Task: estimate the DFT (PBEsol) result for As4Sc3Y (space group Cmmm).
Answer: V/N 20.9 Å^3/atom

Q: What does DFT (r2SCAN) give for Ge2Mg2SeS2Te (space group Cm)?
A: The onset of the high-absorption region (α ≥ 10/μm) is 1.874 eV, the reflectance at 589 nm is 45.77 %, the real refractive index (589 nm) is 4.884, the k (589 nm) is 1.185, the real refractive index (193 nm) is 1.683 and the k (193 nm) is 2.015.

Q: What does r2SCAN+rVV10 give for BiMnO4 (space group Cmmm)?
A: The electronic density of states near the Fermi level (within about 0.2 eV) is 0.190 states/eV per atom, the DOS spin polarization near E_F is 25.88 % and the max. atomic spin moment m_s is 3.094 μ_B.

Task: estimate the WC result for Ba2Bi2Sn (space group P4/mbm).
Answer: electronic density of states near the Fermi level (within about 0.4 eV) 0.496 states/eV per atom

Task: estimate the HSEsol+SOC result for the (001) CaGeMg surface (space group Pnma) (8.3 Å thick).
Answer: VBM depth below vacuum 2.71 eV

Q: What does DFT (PBEsol) give for the (100) Al5Mn2Sc surface (space group I4/mmm) (5.9 Å thick)?
A: The surface energy σ is 1.89 J/m².

Task: estimate the DFT (r2SCAN) result for Co5Mn2Ni (space group I4/mmm).
Answer: lattice parameter a 4.955 Å and lattice parameter c 7.539 Å

Q: What does DFT (r2SCAN) give for Cl substituting for O in Ca3BSbO3 (space group P63/mmc) (1 in 18) (remark: doubtful)?
A: The cell spin magnetic moment is 1 μ_B.

Q: What does PET-OMat-S+D3(BJ) (machine-learned potential) give for C7NH3Se (space group P1)?
A: The formation energy from the elements is 0.08 eV per atom.

Task: estimate the hybrid DFT (HSE06) result for the (110) Te4Ti surface (space group P4/mcc) (9.1 Å thick).
Answer: EA 4.42 eV

Q: What does hybrid DFT (HSE06) give for Si_Ga (4-fold site) in Au4Ba2Ga3Zn (space group C222) (substitution level 1/9)?
A: The substitution energy E_sub is 0.22 eV.

Q: What does DFT (r2SCAN) give for neutral V_Sn (site 4 of 7) in ordered Sn0.4375Ge0.5625 (space group Cm) (48-atom supercell, Sn-rich conditions)?
A: The energy of formation is 2.48 eV.

Q: What does BEEF-vdW give for the (010) In3La2Te6Y surface (space group C2/m) (6.7 Å thick)?
A: The calculated bandgap energy is 0.30 eV.

Q: What does r2SCAN+D3(BJ)-ATM give for Br_S in a sheet of ordered MoS0.5SeTe0.5 (dopant: Br, 25%)?
A: The cell spin magnetic moment is 1 μ_B and the max. atomic spin moment m_s is 0.569 μ_B.

Task: estimate the DFT-LDA result for the (010) surface of Ta2Rh3 (space group Fdd2) (13.1 Å film).
Answer: electronic density of states near the Fermi level (within about 0.2 eV) 0.907 states/eV per atom

Task: estimate the PET-MAD-S 1.6 (machine-learned potential) result for neutral Rh_Mo in Mo2PtRh (space group P4/mmm) (32-atom cell, chemical potentials of the pure elements).
Answer: energy of formation 0.11 eV

Task: estimate the DFT-LDA result for neutral C_i in Al9Co2Y3 (space group Immm) (28-atom supercell).
Answer: electronic density of states near the Fermi level (within about 0.4 eV) 0.365 states/eV per atom

Q: What does r2SCAN+rVV10+SOC give for Pb substituting for Bi in YTl2BiS4 (space group P2/m) (1 in 4)?
A: The substitution energy E_sub is 0.29 eV.

Q: What does AM05 give for Na3NbSe4 (space group I-43m) (remark: doubtful: it includes the strain energy of another functional's geometry)?
A: The formation energy from the elements is -0.98 eV per atom.

Task: estimate the DFT (PBEsol) result for the (100) BaBiF2Sr surface (space group I4mm) (6.2 Å thick).
Answer: mean NN distance 2.578 Å, vertical distance between the film's topmost and bottommost nuclei 4.390 Å and shortest interatomic distance d_min 2.326 Å

Q: What does DFT (PBEsol) give for the (001) AuNi surface (space group P4/nmm) (13.9 Å thick)?
A: The work function is 5.09 eV.

Task: estimate the hybrid DFT (HSE06) result for CaZnF5 (space group C2/c).
Answer: electronic density of states near the Fermi level (within about 0.4 eV) 0.357 states/eV per atom

Task: estimate the HSE03 result for the (110) F8NiY2 surface (space group C2/m) (5.5 Å thick).
Answer: net magnetic moment μ 0.18 μB per atom

Task: estimate the DFT (PBEsol) result for BGa2InNP3 (space group P1).
Answer: polycrystalline longitudinal elastic wave velocity v_l 6.330 km s⁻¹, shear sound speed (polycrystalline) 3.587 km s⁻¹ and Debye temperature Θ_D from the average sound velocity 467.8 K